one-shot HSE06 on r²SCAN+rVV10 orbitals and geometries predicts that a free-standing (101) film of 6 cation layers cut from tetragonal (P42/nmc) HfO2 (indexed on a 3.6 × 3.6 × 5.2 Å cell, bare, doped with 1 La for Hf and 1 F for O per 45 Å² cell, dopants in the middle layers) (remark: not checked against measurements; the doped film is only metastable) has a solution energy (taking up hexagonal La2O3 and HF and giving off monoclinic HfO2 and H2O) of -0.679 eV per La. r²SCAN+rVV10 predicts that a polar o-phase (Pca21) Hf0.5Zr0.5O2 (100) film with 6 layers of metal ions and vacuum on both sides (polar axis c, Hf and Zr in alternate planes, 1×2 cell, bare, doped with 1 La for Hf and 1 interstitial H per 51 Å² cell, dopants in the outermost cation layer at the face with the lower vacuum level before doping) (remark: not checked against measurements; the doped film is only metastable) has an energy to dissolve hexagonal La2O3 along with H2O in the host and precipitate monoclinic HfO2 of -2.046 eV per La and a doping-induced change in the work function difference between faces (initially higher vacuum-level face minus initially lower) of 1.00 eV. one-shot HSE06 on r²SCAN+rVV10 orbitals and geometries gives a t-ZrO2 (101) slab in vacuum (P42/nmc, 6 cation layers) (hkl for a 3.6 × 3.6 × 5.2 Å cell, adsorbate-free, 2 Zr → La substitution + 1 O vacancy per 45 Å² cell, La in cation layer 2 (surface = 1)) (remark: not checked against measurements; the doped film is only metastable) a La solution energy with hexagonal La2O3 as reactant and monoclinic ZrO2 as product of -0.417 eV per La.